Calculated properties

r2SCAN+D3(BJ) gives PbZnTe₂ (P3m1, No. 156) a hole mass (harmonic mean over directions) of 0.233 m_e. rev-vdW-DF2 predicts that Cs₅CuBi₂ (R-3m, No. 166) has a hole mass (harmonic mean over directions) of 0.869 m_e.